Calculated properties

We ran r²SCAN on CaGe₂La₂Pt (Cmcm, #63) and found that its mass density is 7.00 g/cc, its energy relative to the most stable decomposition products is 56 meV/atom, its cohesive energy is 4.88 eV atom⁻¹ and its density of states at the Fermi level is 0.44 per eV per atom.

We ran PBE activation and segregation energies in a Korhonen-type stress, solute and void model on 0.072% Ta-doped Cu with 120 nm grains and Σ5(100) twist GBs and found that its log10 TTF (hours) is 4.36.

We ran r²SCAN on RaUN2 (R-3m) (remark: the magnetic order is undecided) and found that its magnetic moment per atom is 0.08 μB/atom.

We ran VASP (PBEsol) on SiGe:Ga (39% Ge, N_Ga = 10^19.33 cm⁻³, T_growth = 900 °C) and found that its base-10 logarithm of the hole concentration per cm³ is 19.33, its log10 of the solubility limit in cm⁻³ is 20.56 and its dopant supersaturation is -0.432 eV.

We ran our DFT code (PBEsol) on AlN: AlN with 1 C and 3 O added, and 1 Al and 2 N removed, in charge state −1, structure 5c9ffa and found that its energy relative to the starting structure is -7.35 eV.

We ran r²SCAN+rVV10 on the (001) surface of CsPd2Si2 (I4/mmm) and found that its workfunction is 1.22 eV.

When Cl₁₂PbZn₄ (P312, #149) is calculated with rev-vdW-DF2, the mass density is 3.76 g/cc and the energy relative to the most stable decomposition products is 59 meV/atom.

When CN|Si2|Br at −2% strain with 20×10¹² holes per cm² is calculated with our DFT code (LDA, rigid bands), the electric-field-induced change in Eg is -25 meV, the Vg is -6.04 V and the SiO₂-equivalent thickness of the total gate capacitance is 1.71 nm.

We ran r²SCAN on RuSi₅₃ (F-43m, #216) and found that its E_form is 0.02 eV atom⁻¹.

When anatase-type O₂Sn is calculated with HSE06, the calculated band-gap energy is 3.39 eV. Measurements on O2Sn (P42/mnm) find a band gap of 3.6 eV (n-type).

We ran PBEsol on Ga₄AsSb₃ subjected to a strain of +2% and found that its formation energy with respect to the binary compounds is 22.1 meV/atom.

When NaTlO2 (R-3m) is calculated with r²SCAN, the E_form is -1.21 eV atom⁻¹.

When Br₃Cs₄I (P4/mmm, #123) is calculated with an optimally tuned hybrid with spin-orbit coupling, the calculated band-gap energy is 6.48 eV.

We ran r²SCAN+rVV10 on PS₄Y (C2/m, #12) and found that its mass density is 2.77 g/cc and its cohesive energy is 4.52 eV atom⁻¹.

We ran r²SCAN on Cu₂O₄SiZn (C2/m, #12) and found that its magnetic moment per atom is 0.00 μB/atom.

When the (112) surface of LaNiSi (I41md) is calculated with RPBE, the dissociative adsorption barrier of gas-phase N₂ (RPBE) is 0.87 eV, the ΔE‡(N₂* dissociation, RPBE) is 1.32 eV, the RPBE transition-state energy for N₂ dissociation is 0.87 eV, the DFT-RPBE adsorption energy Ead of molecularly adsorbed N₂ is -0.46 eV and the dissociative chemisorption energy of N₂ with fragments on neighbouring sites at the RPBE level is -0.81 eV.

We ran PBE on LaCoSi (P4/nmm) (no spin) and found that its E_form is -0.68 eV atom⁻¹.

We ran r²SCAN on PaPd₂Sn (Fm-3m, #225) and found that its volume is 20.0 A^3/atom.

When Be₂O₃Zn (Cmc2₁, #36) is calculated with r²SCAN, the E_form is -2.47 eV atom⁻¹.

When Hf2GeO6 (I41/a) is calculated with an optimally tuned hybrid (PBE-based, with a spin-orbit correction), the calculated band gap indirectness (E_dir − Eg) from the optimally tuned hybrid is 0.04 eV.

When NdSiTc (Pnma, #62) is calculated with r²SCAN, the mass density is 7.78 g/cc and the density of states at the Fermi level is 0.877 per eV per atom.

When BaCdZnO3 (Pmmn) is calculated with r²SCAN, the magnetic moment per atom is 0.00 μB/atom.

When Zr9Ni8 (Immm) is calculated with r²SCAN, the magnetic moment per atom is 0.00 μB/atom.

We ran LDA on NaPd₄Sr (Cmmm, #65) and found that its mass density is 7.75 g/cc and its density of states at the Fermi level is 0.49 per eV per atom.

We ran r²SCAN+rVV10 on Au₂ScY (Fm-3m, #225) and found that its magnetic moment per atom is 0.00 μB/atom.

We ran VASP (PBEsol with hybrid band edges) on 10^20.62 cm⁻³ Ga-doped silicon grown at a temperature of 900 °C and found that its base-10 logarithm of the hole concentration per cm³ is 20.51, its acceptor ionization energy is 0.0431 eV and its dopant supersaturation is 0.537 eV.

We ran our DFT code (PBEsol) on GaAs: GaAs with 1 Te added and 3 As removed, in charge state −1, structure b6f9cf and found that its energy relative to the starting structure is -0.54 eV.

When Y(TeO3)F (P21/m) is calculated with r²SCAN+rVV10, the E_form is -2.69 eV atom⁻¹.

When Au₅CdNb (Cm, #8) is calculated with r²SCAN, the volume is 17.8 A^3/atom.

When a (001)-oriented BaPdSn₃ surface (I4mm, #107) is calculated with r²SCAN+rVV10, the γ_surf is 0.92 J m⁻².

When a Heᵢ center in C₃N₃Y₂Zr₄ (P-3m1, #164) is calculated with r²SCAN, the binding energy (BE) of one additional He atom is -2.65 eV, the volume occupied by a single inserted He atom is 4.1 Å^3 and the difference in total cell magnetic moment (with minus without one interstitial He atom) is 0.00 Bohr magnetons.

We ran PBE on the (001) surface of Ba3Mo4Ru2P6 (I4/mmm) and found that its γ_surf is 0.63 J m⁻².